Computed values

ZrSnSe2Te2 (P3m1) by rVV10 -> elastic stiffness constant C33 35.10 GPa, elastic stiffness constant C44 5.77 GPa, Poisson's ratio (Hill) 0.328
SSe₃SnTa (P3m1, trigonal) by rVV10 -> elastic stiffness constant C33 43.09 GPa, elastic stiffness constant C44 9.57 GPa, Poisson's ratio (Hill) 0.270
C₄SiTa₂W (P3m1, trigonal) by HSE06 -> elastic stiffness constant C33 430.7 GPa, elastic stiffness constant C44 49.60 GPa, Poisson's ratio (Hill) 0.362, longitudinal sound velocity vl (polycrystalline) 5.704 km/s, vt (polycrystal) 2.656 km/s, Debye temperature (elastic) 381.2 K
CaMgSb (I4/mmm, tetragonal) by r²SCAN -> elastic stiffness constant C33 99.41 GPa, elastic stiffness constant C44 26.96 GPa, Poisson's ratio (Hill) 0.218, longitudinal sound velocity vl (polycrystalline) 4.824 km/s, vt (polycrystal) 2.898 km/s, Debye temperature (elastic) 319.0 K
CsF₆InZn (P312, trigonal) by PBEsol -> elastic stiffness constant C33 34.10 GPa, elastic stiffness constant C44 10.67 GPa, Poisson's ratio (Hill) 0.334, longitudinal sound velocity vl (polycrystalline) 3.380 km/s, vt (polycrystal) 1.687 km/s, Debye temperature (elastic) 211.0 K
CaGaSiZn₂ (I4mm, tetragonal) by r²SCAN -> elastic stiffness constant C33 160.7 GPa, elastic stiffness constant C44 60.34 GPa, Poisson's ratio (Hill) 0.205, longitudinal sound velocity vl (polycrystalline) 5.415 km/s, vt (polycrystal) 3.299 km/s, Debye temperature (elastic) 412.5 K
InNiTi (P6̄2m, hexagonal) by PBEsol -> elastic stiffness constant C33 145.5 GPa, elastic stiffness constant C44 90.94 GPa, max. Γ phonon freq. (computed cell) 256.1 cm⁻¹, Poisson's ratio (Hill) 0.336, longitudinal sound velocity vl (polycrystalline) 5.138 km/s, vt (polycrystal) 2.551 km/s
NbSi₂Ti₂ (P4/mbm, tetragonal) by HSE06 -> elastic stiffness constant C33 221.1 GPa, elastic stiffness constant C44 129.1 GPa, Poisson's ratio (Hill) 0.231, longitudinal sound velocity vl (polycrystalline) 7.819 km/s, vt (polycrystal) 4.624 km/s, Debye temperature (elastic) 615.9 K
SrCa2TeO6 (R-3) by HSE06 -> elastic stiffness constant C33 180.8 GPa, elastic stiffness constant C44 54.89 GPa, Poisson's ratio (Hill) 0.269, longitudinal sound velocity vl (polycrystalline) 6.363 km/s, vt (polycrystal) 3.576 km/s, Debye temperature (elastic) 488.4 K
LuYRu2Si2 (P4mm) by PBEsol -> elastic stiffness constant C33 167.3 GPa, elastic stiffness constant C44 47.29 GPa, directionally averaged bare plasma frequency 3.423 eV, bare in-plane plasma frequency ωp,ab 3.421 eV, intraband plasma energy for polarisation parallel to the c axis 3.426 eV, direction-averaged ρλ 16.19 10⁻¹⁶ Ω m²
Al₃N₂P (I4̄m2, tetragonal) by HSE06 -> elastic stiffness constant C33 180.2 GPa, elastic stiffness constant C44 107.9 GPa, Poisson's ratio (Hill) 0.275, Vickers hardness predicted by an empirical model 12.35 GPa, longitudinal sound velocity vl (polycrystalline) 9.445 km/s, vt (polycrystal) 5.265 km/s
ordered Mg₀.₅Hg₀.₅O (P6₃/mmc, hexagonal) by PBEsol -> elastic stiffness constant C33 414.8 GPa, elastic stiffness constant C44 4.60 GPa, Poisson's ratio (Hill) 0.373
CsS₂Sc (P6₃/mmc, hexagonal) by PBEsol -> elastic stiffness constant C33 110.6 GPa, elastic stiffness constant C44 29.65 GPa, Poisson's ratio (Hill) 0.248, longitudinal sound velocity vl (polycrystalline) 4.762 km/s, vt (polycrystal) 2.756 km/s, Debye temperature (elastic) 312.3 K
AgAl₄LaMg (P4/mmm, tetragonal) by HSE12s -> elastic stiffness constant C33 147.3 GPa, elastic stiffness constant C44 40.07 GPa, Poisson's ratio (Hill) 0.223, longitudinal sound velocity vl (polycrystalline) 5.393 km/s, vt (polycrystal) 3.221 km/s, Debye temperature (elastic) 382.2 K
NiSbTi (P4/nmm, tetragonal) by HSE06 -> elastic stiffness constant C33 240.6 GPa, elastic stiffness constant C44 37.60 GPa, Poisson's ratio (Hill) 0.353, longitudinal sound velocity vl (polycrystalline) 5.067 km/s, vt (polycrystal) 2.417 km/s, Debye temperature (elastic) 318.6 K
Al₂Co₂Ge (P3̄m1, trigonal) by PBEsol -> elastic stiffness constant C33 301.7 GPa, elastic stiffness constant C44 101.6 GPa, directionally averaged bare plasma frequency 4.793 eV, bare in-plane plasma frequency ωp,ab 5.222 eV, intraband plasma energy for polarisation parallel to the c axis 3.793 eV, direction-averaged ρλ 10.08 10⁻¹⁶ Ω m²
strontium sulfate (I4₁/amd, tetragonal) by PBEsol -> elastic stiffness constant C33 198.5 GPa, elastic stiffness constant C44 30.55 GPa, Poisson's ratio (Hill) 0.365, longitudinal sound velocity vl (polycrystalline) 5.117 km/s, vt (polycrystal) 2.359 km/s, Debye temperature (elastic) 328.9 K; vs measured: SrSO4 (celestite, Pnma): Poisson's ratio 0.38 (isotropic polycrystal average), longitudinal speed of sound 5.02 km/s (isotropic polycrystal average), transverse speed of sound 2.33 km/s (isotropic polycrystalline average)
C₄NbSi₂W (P3m1, trigonal) by PBEsol -> elastic stiffness constant C33 466.0 GPa, elastic stiffness constant C44 15.40 GPa, Poisson's ratio (Hill) 0.382
CsF₆RbTe (P3, trigonal) by PBEsol -> elastic stiffness constant C33 27.53 GPa, elastic stiffness constant C44 10.92 GPa, Poisson's ratio (Hill) 0.321, longitudinal sound velocity vl (polycrystalline) 2.707 km/s, vt (polycrystal) 1.390 km/s, Debye temperature (elastic) 174.2 K
AlBeInSe₄ (I4̄, tetragonal) by r²SCAN -> elastic stiffness constant C33 69.41 GPa, elastic stiffness constant C44 37.39 GPa, Poisson's ratio (Hill) 0.258, longitudinal sound velocity vl (polycrystalline) 4.255 km/s, vt (polycrystal) 2.430 km/s, Debye temperature (elastic) 277.7 K
ordered TaNi₂Al₁.₅Ga₁.₅ (I4/mmm, tetragonal) by PBEsol -> elastic stiffness constant C33 191.1 GPa, elastic stiffness constant C44 117.3 GPa, Poisson's ratio (Hill) 0.327, longitudinal sound velocity vl (polycrystalline) 5.344 km/s, vt (polycrystal) 2.712 km/s, Debye temperature (elastic) 383.1 K
Ba2TeCl2 (P-3m1) by WC -> elastic stiffness constant C33 45.14 GPa, elastic stiffness constant C44 19.26 GPa, Poisson's ratio (Hill) 0.309, longitudinal sound velocity vl (polycrystalline) 3.436 km/s, vt (polycrystal) 1.806 km/s, Debye temperature (elastic) 182.3 K
AgAu₂In₂Sn (P4̄m2, tetragonal) by PBEsol -> elastic stiffness constant C33 97.58 GPa, elastic stiffness constant C44 12.31 GPa, directionally averaged bare plasma frequency 6.363 eV, bare in-plane plasma frequency ωp,ab 6.719 eV, intraband plasma energy for polarisation parallel to the c axis 5.583 eV, direction-averaged ρλ 12.93 10⁻¹⁶ Ω m²
SnTeTi (P4/nmm, tetragonal) by PBEsol -> elastic stiffness constant C33 193.7 GPa, elastic stiffness constant C44 51.30 GPa, directionally averaged bare plasma frequency 1.945 eV, bare in-plane plasma frequency ωp,ab 2.324 eV, intraband plasma energy for polarisation parallel to the c axis 0.738 eV, direction-averaged ρλ 42.86 10⁻¹⁶ Ω m²
ordered PdNiGe₀.₅Si₀.₅ (P4mm, tetragonal) by PBEsol -> elastic stiffness constant C33 337.6 GPa, elastic stiffness constant C44 70.42 GPa, Poisson's ratio (Hill) 0.348, longitudinal sound velocity vl (polycrystalline) 5.540 km/s, vt (polycrystal) 2.676 km/s, Debye temperature (elastic) 382.4 K
Pd5GeP (P4/mmm) by PBEsol -> elastic stiffness constant C33 260.4 GPa, elastic stiffness constant C44 48.87 GPa, Poisson's ratio (Hill) 0.370, longitudinal sound velocity vl (polycrystalline) 5.024 km/s, vt (polycrystal) 2.284 km/s, Debye temperature (elastic) 313.7 K
B₄CaSc (P6/mmm, hexagonal) by PBEsol -> elastic stiffness constant C33 329.1 GPa, elastic stiffness constant C44 127.7 GPa, directionally averaged bare plasma frequency 3.883 eV, bare in-plane plasma frequency ωp,ab 4.651 eV, intraband plasma energy for polarisation parallel to the c axis 1.399 eV, direction-averaged ρλ 18.61 10⁻¹⁶ Ω m²
AuI₄K₅ (I4/mmm, tetragonal) by PBEsol -> elastic stiffness constant C33 29.82 GPa, elastic stiffness constant C44 3.24 GPa, Poisson's ratio (Hill) 0.290, longitudinal sound velocity vl (polycrystalline) 2.376 km/s, vt (polycrystal) 1.293 km/s, Debye temperature (elastic) 123.7 K
TiZrSSe3 (P3m1) by rVV10 -> elastic stiffness constant C33 41.07 GPa, elastic stiffness constant C44 3.08 GPa, Poisson's ratio (Hill) 0.344
tungsten phosphide (P6̄m2, hexagonal) by PBEsol -> elastic stiffness constant C33 546.5 GPa, elastic stiffness constant C44 190.8 GPa, max. Γ phonon freq. (computed cell) 405.1 cm⁻¹, Poisson's ratio (Hill) 0.256, longitudinal sound velocity vl (polycrystalline) 6.073 km/s, vt (polycrystal) 3.477 km/s
Al₃PdRh₂ (P4/mmm, tetragonal) by PBEsol -> elastic stiffness constant C33 224.3 GPa, elastic stiffness constant C44 106.7 GPa, directionally averaged bare plasma frequency 5.314 eV, bare in-plane plasma frequency ωp,ab 4.455 eV, intraband plasma energy for polarisation parallel to the c axis 6.712 eV, direction-averaged ρλ 13.26 10⁻¹⁶ Ω m²
BaIr2O6 (P-31m) by LDA -> elastic stiffness constant C33 89.41 GPa, elastic stiffness constant C44 38.45 GPa, Poisson's ratio (Hill) 0.355, longitudinal sound velocity vl (polycrystalline) 4.308 km/s, vt (polycrystal) 2.044 km/s, Debye temperature (elastic) 281.5 K